First-principles data

## tetragonal Ti2TaSb (P4_2/mmc), neutral Sb on the Ta site (SbTa), 32-atom simulation cell
GGA-PBEsol results
near-Fermi-level density of states (DOS, window half-width ≈ 0.4 eV): 1.081 states/eV per atom